According to rSCAN, GaAl4N2P3 (#119) ((001) in-plane biaxial strain of -1.2%) (remark: doubtful: the gap is so narrow that the bands may be crossed or inverted) has a calculated energy band gap of 0.07 eV.
At the HSE06 level, ReWS2Se2 (Cm) shows a calculated energy band gap of 0.00 eV.
According to TPSS, Cu2HfP2 (P-3m1) has a calculated energy band gap of 0.00 eV.
At the HSE06 level, Ga2Al2Te3Se3 (#8) shows a calculated energy band gap of 1.57 eV.